Computed values

Calculations on a F atom occupying a C lattice site in 4H-silicon carbide (4H polytype, hexagonal (h) C site, neutral, 1 unpaired electron, F relaxed off the site, 1e20 defects/cm³) with r²SCAN + T-matrix and Boltzmann transport (remark: this method missed its lab check; leaves out scattering by the defect's spin or reorientation; rough, as a distortion around the defect is nearly unstable) yield a mean phonon-defect scattering rate from the force-constant change alone (2 THz) of 0.87 ns⁻¹, a mean phonon-defect scattering rate from the force-constant change alone (3 THz) of 6.7 ns⁻¹, a mean phonon-defect scattering rate from the force-constant change alone (4 THz) of 63 ns⁻¹, a mean phonon-defect scattering rate from the force-constant change alone (6 THz) of 190 ns⁻¹, a mean phonon-defect scattering rate from the force-constant change alone (8 THz) of 160 ns⁻¹ and a mean phonon-defect scattering rate from the force-constant change alone (12 THz) of 100 ns⁻¹.